crystal, case, method, remark, result
antiparallel bilayer of MoGe2N4 with its upper layer shifted 1/6 of the cell's long diagonal from AbBcBbA AcCbCcA stacking, "sites lettered from the bottom, anions in capitals, AbBcBbA BaAcAaB is at 1/3", r2SCAN+rVV10, not checked against measurements, energy relative to AbBcBbA BaAcAaB stacking 67.33 meV per unit cell; interlayer spacing between the facing atomic planes 3.104 Å
bilayer of MoSiGeN4 (N-Ge-N-Mo-N-Si-N from the bottom) on WSi2N4 in AbBcBbA CbBaBbC stacking, "stacking written from the bottom layer up, anion sites capitalized, lattice mismatch fully accommodated by strain", rev-vdW-DF2, not checked against measurements, energy relative to AbBcBbA BaAcAaB stacking 34.99 meV per unit cell; interlayer spacing between the facing atomic planes 3.054 Å; electrostatic potential step (vacuum above minus below) 546.7 mV; interlayer shear mode of rigid layers 8.9 cm-1; interlayer breathing mode of rigid layers 26.3 cm-1